First-principles data

The (001) surface plane of CaPd$_{4}$P$_{2}$ (P4$_{2}$/mnm) (t$_{film}$ = 7.4 Å) was studied in rev-vdW-DF2, where its calculated band-gap energy equals 0.00 eV.

The (100) surface plane of Al$_{3}$PAs$_{2}$ (I-4m2) (t$_{film}$ = 6.0 Å) was studied in HSE12, where its calculated band-gap energy equals 1.10 eV.

Within PBEsol+DMFT, the (100) surface plane of MnBiS$_{2}$Br (C2/m) (t$_{film}$ = 12.5 Å) (remark: not the ground state) is found to have a calculated band-gap energy of 1.14 eV.

Within DFT-HSE06, a (11-20) thin film of TlCdInBr$_{6}$ (around 10 Å in thickness) is found to have a calculated band-gap energy of 3.79 eV.

Sc$_{3}$Hf$_{3}$MnTe$_{2}$ (P-62m) was studied in r²SCAN+rVV10, where its calculated band-gap energy equals 0.00 eV.

Within rev-vdW-DF2, Au4Cu (I4/mmm) is found to have a calculated band-gap energy of 0.00 eV.

The (010) surface of Ti13Ni2 (P-1) (12.8 Å film) was studied in HISS, where its calculated band-gap energy equals 0.00 eV.

Within DFT-PBEsol, ordered In$_{0.6}$Ga$_{0.4}$P (I-4m2) is found to have a calculated band-gap energy of 0.86 eV.

The (001) surface plane of Ag$_{3}$In (Pmmn) (t$_{film}$ = 5.1 Å) was studied in TM, where its calculated band-gap energy equals 0.00 eV.

Within DFT-HSE06, the (101) surface plane of CaCu$_{4}$Zn$_{4}$ (I4/m) (t$_{film}$ = 15.1 Å) is found to have a calculated band-gap energy of 0.00 eV.

The (110) surface plane of RhAuCuZn (F-43m) (t$_{film}$ = 6.4 Å) was studied in HSE12s, where its calculated band-gap energy equals 0.00 eV.

Within HISS, a two-dimensional crystal of Zr$_{2}$Sn$_{3}$S$_{7}$Se$_{3}$ (Cm) (2L) is found to have a calculated band-gap energy of 1.87 eV.

Within rVV10, a sheet of TaMoS3Te (P2/m) (2 layers) is found to have a calculated band-gap energy of 0.00 eV.

Y$_{6}$MnAs$_{2}$ (P-62m) was studied in DFT-r2SCAN, where its calculated band-gap energy equals 0.00 eV.

EuCuGa$_{3}$ (I4mm) was studied in DFT-r2SCAN (remark: not the ground state), where its calculated band-gap energy equals 0.00 eV.

Within DFT-PBEsol, the (010) surface plane of PrRuSi$_{2}$ (P2$_{1}$/m) (t$_{film}$ = 4.1 Å) is found to have a calculated band-gap energy of 0.00 eV.